r2SCAN predicts that OsRu₂FeGeSi₃ (P2₁, no. 4) has a crystallographic density D_x of 9.58 g/cm3, an E_compound − E_competing phases of 78 meV atom⁻¹, a cohesive energy per atom of 5.78 eV atom⁻¹ and a DOS at E_F of 0.07 per eV per atom.
r2SCAN+rVV10 gives LaCd3PSe3 (R3m) a G of 17 GPa and an elastic modulus (E) of 48 GPa.